Computed values

| Compound | Symmetry | Case | Functional | Remark | Result | experiment |
|---|---|---|---|---|---|---|
| α-FeSi2 | - | -2% uniaxial strain along [001] | PBEsol | - | calculated band gap 0.0 eV | unstrained FeSi2 (orthorhombic β, Cmce): band gap = 0.85 eV (298 K, direct) |
| RhMnCaP2 | I-4m2, No. 119 | - | r2SCAN | - | electronic density of states near the Fermi level (within about 0.4 eV) 0.439 states/eV per atom | - |
| HgSnSeTe | Pmc21, No. 26 | - | optB88-vdW | - | volume per atom 30 Å3/atom | - |
| CaSnS2 | P4/nmm | started as Pmn21 | SCAN0 | - | ΔE relative to P21/m 0.08 meV atom⁻¹ | - |
| HP-Bi2O3 | - | - | PET-OMat-S+D3(BJ) (machine-learned potential) | - | lowest optical-branch frequency at the BZ center (negative for an imaginary mode) 46.85 cm⁻¹ | - |
| InAl3P2Bi2 | Amm2, No. 38 | - | r2SCAN | - | formation energy from the elements -0.2 eV/atom | - |
| Ga2ZnV | P4/mmm, No. 123 | - | PBEsol | - | electronic density of states near the Fermi level (within about 0.2 eV) 0.810 states/eV per atom; average Fermi velocity 2.783 10⁵ m/s; DOS spin polarization near EF 45.68 %; G_VRH 56.24 GPa; E_Hill 146.7 GPa; elastic modulus C11 168.9 GPa | - |
| AlIr2TaSr | I-4m2, No. 119 | - | LAK | - | electronic density of states near the Fermi level (within about 0.2 eV) 0.603 states/eV per atom | - |
| orthorhombic GaLaO3 | Pnma, No. 62 | +1.5% shear strain between [001] and [010] | r²SCAN+D4 | - | strain-induced change in total energy 0.876 meV atom⁻¹; shear stress 1.596 GPa | - |
| Hg2Zn3PbS5Se | Cm, No. 8 | - | HSE06 | - | lowest optical-branch frequency at the BZ center (negative for an imaginary mode) 21.26 cm⁻¹ | - |
| V2CGe | R3m, No. 160 | - | PBEsol | without LO-TO splitting | maximum zone-center phonon frequency (no LO-TO splitting) 691 cm⁻¹ | - |
| PbCaSeO6 | P312, No. 149 | - | HSE06 | - | average electron effective mass 0.41 m0 | - |
| ZnNi2Sc3 | P4/mmm, No. 123 | -2.4% biaxial strain in the (100) plane | PBEsol | - | volume per atom 16 Å3/atom | - |
| TaTlBa2O6 | Fm-3m, No. 225 | - | LDA | doubtful: it includes the strain energy of another functional's geometry | formation energy from the elements -2.8 eV/atom | - |
| ZrScP2 | P4/mmm, No. 123 | - | r2SCAN | - | electronic density of states near the Fermi level (within about 0.2 eV) 0.334 states/eV per atom; average Fermi velocity 7.280 10⁵ m/s; isotropically averaged Drude plasma energy 5.291 eV; in-plane Drude plasma frequency 5.194 eV; ωp ∥ c 5.480 eV; ρ × λ (directional average) 14.08 10⁻¹⁶ Ω m² | - |
| HgCdTe2 | I-42d, No. 122 | - | HISS | - | calculated band gap 1.0 eV | - |
| ZnPd2Mg2 | Immm, No. 71 | - | r2SCAN | - | calculated band gap 0.0 eV | - |
| PdRuSi | F-43m, No. 216 | - | PBEsol | - | formation energy from the elements -0.4 eV/atom | - |
| Ni2PtMo | Pmm2, No. 25 | - | r2SCAN | - | volume per atom 13 Å3/atom | - |
| YCO | C2/m | on the lattice of LaCO | optPBE-vdW | - | calculated band gap 3.5 eV | - |
| MgCa2PAs | Cmc21, No. 36 | +1.6% biaxial strain in the (010) plane | TPSS | - | calculated band gap 1.4 eV | - |
| CdPbSnSe3 | P3m1 | - | PET-MAD-S 1.6 (machine-learned potential) | - | bulk elastic modulus 54 GPa | - |
| Al5Rh3Ru2 | P4/mmm, No. 123 | - | r2SCAN | - | electronic density of states near the Fermi level (within about 0.2 eV) 0.297 states/eV per atom | - |
| Al3Ga4PAs6 | R3m, No. 160 | +3% uniaxial strain along [0001] | r2SCAN | - | lowest optical-branch frequency at the BZ center (negative for an imaginary mode) 38.63 cm⁻¹ | - |
| RuBaAs | P4/nmm, No. 129 | -2% biaxial strain in the (001) plane | HSE06 | - | calculated band gap 0.0 eV | - |
| RbNaMg2Bi2 | P4mm | - | B1WC | - | calculated band gap 0.9 eV | - |
| Ag2LaCaAs2 | P-3m1, No. 164 | - | HSE06 | - | calculated band gap 0.0 eV | - |
| Sc4CaSrO8 | F-43m, No. 216 | +2.25% biaxial strain in the (110) plane | PET-OMat-S (machine-learned potential) | without LO-TO splitting | maximum zone-center phonon frequency (no LO-TO splitting) 599 cm⁻¹ | - |
| Mo2Nb | Cmme, No. 67 | - | PET-OMat-S (machine-learned potential) | - | G_VRH 78.36 GPa; E_Hill 210.0 GPa; VRH Poisson's ratio 0.340; longitudinal sound velocity vl (polycrystalline) 5.833 km s⁻¹; speed of sound (shear waves, polycrystal) 2.870 km s⁻¹; Debye temperature (elastic) 376.3 K | - |
| LaZnSbN | R3m | - | SOGGA | - | volume per atom 22 Å3/atom | - |
| W4Zr3HfN4 | I4mm, No. 107 | - | PBEsol | - | elastic modulus C33 528.0 GPa; elastic modulus C44 134.2 GPa; VRH Poisson's ratio 0.264; longitudinal sound velocity vl (polycrystalline) 6.135 km s⁻¹; speed of sound (shear waves, polycrystal) 3.477 km s⁻¹; Debye temperature (elastic) 486.7 K | - |
| CuO | P42/mmc, No. 131 | +4.5% biaxial strain in the (100) plane | r2SCAN | - | c-axis lattice parameter 5.353 Å; mass per unit volume 5.863 g cm⁻³; avg. NN distance rNN 1.956 Å; minimum distance from O to its nearest neighbors 1.937 Å; maximum distance from O to its first-shell neighbors 2.013 Å; perpendicular strain ε⊥ along the (100) normal -3.902 % | unstrained CuO (C2/c): density = 6.4 g/cm³ (293 to 298 K) |